Computed values

Calculations on gaseous Ni(CO)2(N2) (name: dicarbonyl(dinitrogen)nickel) with binary-encounter-Bethe (BEB) theory on Hartree-Fock orbitals with an ωB97M-V threshold (remark: not checked against measurements; its ionization threshold is unsure) yield a σ_ion (total, electron impact, 10 eV) of 0.184 Å² and a σ_ion (total, electron impact, 12 eV) of 0.451 Å².
With binary-encounter-Bethe (BEB) theory on G0W0 levels//ωB97X-D3(BJ), we obtain for gaseous SbCl3(PMe3) (name: trichloro(trimethylphosphine)antimony) (remark: not checked against measurements) a σ_ion (total, electron impact, 10 eV) of 0.237 Å², a σ_ion (total, electron impact, 12 eV) of 1.62 Å², a σ_ion (total, electron impact, 15 eV) of 5.44 Å², a σ_ion (total, electron impact, 20 eV) of 12.3 Å², a σ_ion (total, electron impact, 30 eV) of 21.5 Å² and a σ_ion (total, electron impact, 50 eV) of 28.1 Å².
Calculations on gaseous SnCl(NMe2) (name: chloro(dimethylamido)tin) with binary-encounter-Bethe (BEB) theory on Hartree-Fock orbitals with an ωB97M-V threshold (remark: not checked against measurements) yield a σ_ion (total, electron impact, 10 eV) of 0.365 Å², a σ_ion (total, electron impact, 12 eV) of 1.14 Å² and a σ_ion (total, electron impact, 15 eV) of 2.96 Å².
Calculations on gaseous SnCpMe3 (name: (cyclopentadienyl)trimethyltin) with binary-encounter-Bethe (BEB) theory on G0W0 levels//ωB97X-D3(BJ) (remark: not checked against measurements) yield a σ_ion (total, electron impact, 10 eV) of 0.636 Å², a σ_ion (total, electron impact, 12 eV) of 1.97 Å², a σ_ion (total, electron impact, 15 eV) of 4.97 Å², a σ_ion (total, electron impact, 20 eV) of 11.2 Å², a σ_ion (total, electron impact, 30 eV) of 19.7 Å² and a σ_ion (total, electron impact, 50 eV) of 25.9 Å².
Calculations on gaseous PtCl2(PMe3) (name: dichloro(trimethylphosphine)platinum) with binary-encounter-Bethe (BEB) theory on Hartree-Fock orbitals with an ωB97M-V threshold (remark: not checked against measurements) yield a σ_ion (total, electron impact, 10 eV) of 0.273 Å², a σ_ion (total, electron impact, 12 eV) of 1.03 Å², a σ_ion (total, electron impact, 15 eV) of 3.42 Å², a σ_ion (total, electron impact, 20 eV) of 8.61 Å², a σ_ion (total, electron impact, 30 eV) of 16.1 Å² and a σ_ion (total, electron impact, 50 eV) of 22.3 Å².
Calculations on gaseous LaO(OH) (name: hydroxooxolanthanum) with binary-encounter-Bethe (BEB) theory on G0W0 levels//ωB97X-D3(BJ) (remark: not checked against measurements) yield a σ_ion (total, electron impact, 10 eV) of 0.503 Å², a σ_ion (total, electron impact, 12 eV) of 1.60 Å², a σ_ion (total, electron impact, 15 eV) of 3.16 Å², a σ_ion (total, electron impact, 20 eV) of 5.26 Å², a σ_ion (total, electron impact, 30 eV) of 7.95 Å² and a σ_ion (total, electron impact, 50 eV) of 10.4 Å².
Calculations on gaseous RuCl2(CO)2 (name: dicarbonyldichlororuthenium) with binary-encounter-Bethe (BEB) theory on G0W0 levels//ωB97X-D3(BJ) (remark: not checked against measurements) yield a σ_ion (total, electron impact, 10 eV) of 0.0573 Å², a σ_ion (total, electron impact, 12 eV) of 0.666 Å², a σ_ion (total, electron impact, 15 eV) of 2.79 Å², a σ_ion (total, electron impact, 20 eV) of 6.43 Å², a σ_ion (total, electron impact, 30 eV) of 12.0 Å² and a σ_ion (total, electron impact, 50 eV) of 16.7 Å².
Calculations on gaseous GaMe3 (name: trimethylgallium (TMGa)) with binary-encounter-Bethe (BEB) theory on G0W0 levels//ωB97X-D3(BJ) (remark: not checked against measurements) yield a σ_ion (total, electron impact, 10 eV) of 0.0480 Å², a σ_ion (total, electron impact, 12 eV) of 0.564 Å², a σ_ion (total, electron impact, 15 eV) of 1.85 Å², a σ_ion (total, electron impact, 20 eV) of 4.99 Å², a σ_ion (total, electron impact, 30 eV) of 9.23 Å² and a σ_ion (total, electron impact, 50 eV) of 12.5 Å².
Calculations on gaseous InH2(OEt) (name: ethoxodihydridoindium) with binary-encounter-Bethe (BEB) theory on G0W0 levels//ωB97X-D3(BJ) (remark: not checked against measurements) yield a σ_ion (total, electron impact, 10 eV) of 0.0280 Å², a σ_ion (total, electron impact, 12 eV) of 0.524 Å², a σ_ion (total, electron impact, 15 eV) of 1.86 Å², a σ_ion (total, electron impact, 20 eV) of 4.63 Å², a σ_ion (total, electron impact, 30 eV) of 8.60 Å² and a σ_ion (total, electron impact, 50 eV) of 12.1 Å².
With binary-encounter-Bethe (BEB) theory on G0W0 levels//ωB97X-D3(BJ), we obtain for gaseous Zn(OMe) (name: methoxozinc) (remark: not checked against measurements) a σ_ion (total, electron impact, 10 eV) of 0.180 Å², a σ_ion (total, electron impact, 12 eV) of 0.719 Å², a σ_ion (total, electron impact, 15 eV) of 1.53 Å², a σ_ion (total, electron impact, 20 eV) of 3.13 Å², a σ_ion (total, electron impact, 30 eV) of 5.48 Å² and a σ_ion (total, electron impact, 50 eV) of 7.59 Å².
With binary-encounter-Bethe (BEB) theory on Hartree-Fock orbitals with an ωB97M-V threshold, we obtain for gaseous ReS2 (name: rhenium disulfide) (remark: not checked against measurements) a σ_ion (total, electron impact, 10 eV) of 0.261 Å².
With binary-encounter-Bethe (BEB) theory on Hartree-Fock orbitals with an ωB97M-V threshold, we obtain for gaseous Y(NH2)(OEt)2 (name: amidodiethoxoyttrium) (remark: not checked against measurements) a σ_ion (total, electron impact, 10 eV) of 0.216 Å², a σ_ion (total, electron impact, 12 eV) of 0.837 Å², a σ_ion (total, electron impact, 15 eV) of 2.61 Å², a σ_ion (total, electron impact, 20 eV) of 6.89 Å², a σ_ion (total, electron impact, 30 eV) of 13.3 Å² and a σ_ion (total, electron impact, 50 eV) of 19.0 Å².
With binary-encounter-Bethe (BEB) theory on G0W0 levels//ωB97X-D3(BJ), we obtain for gaseous Pt(C2H4)(CO)2 (name: dicarbonyl(ethylene)platinum) (remark: not checked against measurements) a σ_ion (total, electron impact, 10 eV) of 0.249 Å², a σ_ion (total, electron impact, 12 eV) of 1.36 Å², a σ_ion (total, electron impact, 15 eV) of 3.24 Å², a σ_ion (total, electron impact, 20 eV) of 6.89 Å², a σ_ion (total, electron impact, 30 eV) of 12.6 Å² and a σ_ion (total, electron impact, 50 eV) of 17.3 Å².
With binary-encounter-Bethe (BEB) theory on G0W0 levels//ωB97X-D3(BJ), we obtain for gaseous SiMe3(OPh) (name: trimethyl(phenoxy)silane) (remark: not checked against measurements) a σ_ion (total, electron impact, 10 eV) of 0.366 Å², a σ_ion (total, electron impact, 12 eV) of 1.34 Å², a σ_ion (total, electron impact, 15 eV) of 4.06 Å², a σ_ion (total, electron impact, 20 eV) of 10.4 Å², a σ_ion (total, electron impact, 30 eV) of 19.5 Å² and a σ_ion (total, electron impact, 50 eV) of 26.9 Å².
Calculations on gaseous OsI3 (name: osmium triiodide) with binary-encounter-Bethe (BEB) theory on G0W0 levels//ωB97X-D3(BJ) (remark: not checked against measurements) yield a σ_ion (total, electron impact, 10 eV) of 0.591 Å², a σ_ion (total, electron impact, 12 eV) of 2.95 Å², a σ_ion (total, electron impact, 15 eV) of 7.45 Å², a σ_ion (total, electron impact, 20 eV) of 13.2 Å², a σ_ion (total, electron impact, 30 eV) of 19.6 Å² and a σ_ion (total, electron impact, 50 eV) of 23.0 Å².
Calculations on gaseous Ru(CO)3(PF3) (name: tricarbonyl(trifluorophosphine)ruthenium) with binary-encounter-Bethe (BEB) theory on G0W0 levels//ωB97X-D3(BJ) (remark: not checked against measurements) yield a σ_ion (total, electron impact, 10 eV) of 0.466 Å², a σ_ion (total, electron impact, 12 eV) of 1.34 Å², a σ_ion (total, electron impact, 15 eV) of 2.63 Å², a σ_ion (total, electron impact, 20 eV) of 5.91 Å², a σ_ion (total, electron impact, 30 eV) of 12.2 Å² and a σ_ion (total, electron impact, 50 eV) of 18.2 Å².
With binary-encounter-Bethe (BEB) theory on G0W0 levels//ωB97X-D3(BJ), we obtain for gaseous BMe3(NMe3) (name: trimethyl(trimethylamine)boron) (remark: not checked against measurements) a σ_ion (total, electron impact, 10 eV) of 0.0852 Å², a σ_ion (total, electron impact, 12 eV) of 0.779 Å², a σ_ion (total, electron impact, 15 eV) of 3.15 Å², a σ_ion (total, electron impact, 20 eV) of 8.62 Å², a σ_ion (total, electron impact, 30 eV) of 16.6 Å² and a σ_ion (total, electron impact, 50 eV) of 22.9 Å².
With binary-encounter-Bethe (BEB) theory on G0W0 levels//ωB97X-D3(BJ), we obtain for gaseous C2Cl4 (name: tetrachloroethylene) (remark: not checked against measurements) a σ_ion (total, electron impact, 10 eV) of 0.0611 Å², a σ_ion (total, electron impact, 12 eV) of 0.412 Å², a σ_ion (total, electron impact, 15 eV) of 2.24 Å², a σ_ion (total, electron impact, 20 eV) of 6.15 Å², a σ_ion (total, electron impact, 30 eV) of 11.6 Å² and a σ_ion (total, electron impact, 50 eV) of 16.1 Å².
With binary-encounter-Bethe (BEB) theory on G0W0 levels//ωB97X-D3(BJ), we obtain for gaseous Y(SMe)3 (name: tris(methanethiolato)yttrium) (remark: not checked against measurements) a σ_ion (total, electron impact, 10 eV) of 0.847 Å², a σ_ion (total, electron impact, 12 eV) of 3.28 Å², a σ_ion (total, electron impact, 15 eV) of 7.09 Å², a σ_ion (total, electron impact, 20 eV) of 13.4 Å², a σ_ion (total, electron impact, 30 eV) of 21.4 Å² and a σ_ion (total, electron impact, 50 eV) of 26.7 Å².
Calculations on gaseous B(NMe2) (name: (dimethylamido)boron) with binary-encounter-Bethe (BEB) theory on G0W0 levels//ωB97X-D3(BJ) (remark: not checked against measurements) yield a σ_ion (total, electron impact, 10 eV) of 0.281 Å², a σ_ion (total, electron impact, 12 eV) of 0.851 Å², a σ_ion (total, electron impact, 15 eV) of 1.74 Å², a σ_ion (total, electron impact, 20 eV) of 3.83 Å², a σ_ion (total, electron impact, 30 eV) of 7.00 Å² and a σ_ion (total, electron impact, 50 eV) of 9.58 Å².
Calculations on gaseous PEt3 (name: triethylphosphine) with binary-encounter-Bethe (BEB) theory on G0W0 levels//ωB97X-D3(BJ) (remark: not checked against measurements) yield a σ_ion (total, electron impact, 10 eV) of 0.400 Å², a σ_ion (total, electron impact, 12 eV) of 1.16 Å², a σ_ion (total, electron impact, 15 eV) of 3.47 Å², a σ_ion (total, electron impact, 20 eV) of 8.70 Å², a σ_ion (total, electron impact, 30 eV) of 16.1 Å² and a σ_ion (total, electron impact, 50 eV) of 21.6 Å².